Computed values

With DFT (r2SCAN), we obtain for the (101) surface plane of TaMo₄Si₃ (space group No. 140) a vacuum work function of 4.3 eV.
With DFT (r2SCAN), we obtain for the (010) surface plane of Sc₃Sb₂Se (space group No. 71) a vacuum work function of 3.5 eV.